Simulation summary

Crystal	Symmetry	Theory	Remark	Result	experimental value
V₃Sn₂	R-3m	r2SCAN	-	maximum on-site magnetic moment 1.74 μ_B; J_s 0.00 T; absolute spin polarisation at the Fermi level 0.00 %; min(E_non-FM) − E_FM -38.3 meV per magnetic atom	-
Mn2Ga3	P4/mmm	r2SCAN	-	maximum on-site magnetic moment 3.37 μ_B; J_s 0.00 T; absolute spin polarisation at the Fermi level 0.00 %; min(E_non-FM) − E_FM -45 meV per magnetic atom	-
BaBiCuF₇	C2/m	r2SCAN	-	maximum on-site magnetic moment 0.74 μ_B; J_s 0.00 T; min(E_non-FM) − E_FM -33.1 meV per magnetic atom	-
CoTiW₂S₆	Pmmn	r2SCAN+rVV10	-	maximum on-site magnetic moment 1.75 μ_B; J_s 0.00 T; absolute spin polarisation at the Fermi level 0.00 %; min(E_non-FM) − E_FM -72 meV per magnetic atom	-
V₂GaSn	P-1	r2SCAN	-	maximum on-site magnetic moment 1.76 μ_B; J_s 0.00 T; absolute spin polarisation at the Fermi level 0.00 %	-
Sn₂VO₅	P-1	r2SCAN+U+rVV10	-	maximum on-site magnetic moment 1.50 μ_B; J_s 0.00 T; min(E_non-FM) − E_FM -4 meV per magnetic atom	-
BaLa₂MnO₆	P2₁	r2SCAN+U	-	maximum on-site magnetic moment 2.59 μ_B; J_s 0.00 T; min(E_non-FM) − E_FM -1 meV per magnetic atom	-
Li₃Cu₂Mg₂Cr₃O₁₀	C2/m	r2SCAN+U	-	maximum on-site magnetic moment 2.45 μ_B; J_s 0.00 T; min(E_non-FM) − E_FM -34 meV per magnetic atom	-
ScVAsSe₂	P2/m	r2SCAN+rVV10	the magnetic order is undecided	maximum on-site magnetic moment 2.42 μ_B; J_s 0.03 T; absolute spin polarisation at the Fermi level 17 %; min(E_non-FM) − E_FM -75 meV per magnetic atom	-
CaFe₂(CO₃)₄	R-3	r2SCAN+U	-	maximum on-site magnetic moment 3.94 μ_B; J_s 0.00 T; min(E_non-FM) − E_FM -12.1 meV per magnetic atom	-
LiMnFeIrPt₂	P4/mmm	r2SCAN	the magnetic order is undecided	maximum on-site magnetic moment 3.63 μ_B; J_s 0.53 T; absolute spin polarisation at the Fermi level 9 %; min(E_non-FM) − E_FM -119 meV per magnetic atom	-
Li₉Fe₆Cr(PO₄)₈	Pm	r2SCAN+U	the magnetic order is undecided	maximum on-site magnetic moment 3.46 μ_B; J_s 0.06 T; min(E_non-FM) − E_FM -10 meV per magnetic atom	-
Ti₂GeO₂	P6₃/mmc	r2SCAN	-	maximum on-site magnetic moment 0.47 μ_B; J_s 0.00 T; absolute spin polarisation at the Fermi level 0.00 %; min(E_non-FM) − E_FM -28 meV per magnetic atom	-
Cr₂WO₆	Pbcn	r2SCAN+U	-	maximum on-site magnetic moment 2.30 μ_B; J_s 0.00 T; min(E_non-FM) − E_FM -7 meV per magnetic atom	Cr2WO6 (P42/mnm): ordered moment = 2.14 μB (for Cr, 4.2 K)
Fe2GeAs3	P21	r2SCAN	the magnetic order is undecided	maximum on-site magnetic moment 1.80 μ_B; J_s 0.13 T; absolute spin polarisation at the Fermi level 5 %; min(E_non-FM) − E_FM -64 meV per magnetic atom	-
LiMgMn₃Si₈B₄₈	Pm	r2SCAN	-	maximum on-site magnetic moment 3.88 μ_B; J_s 0.29 T; absolute spin polarisation at the Fermi level 100 %; min(E_non-FM) − E_FM 5.9 meV per magnetic atom	-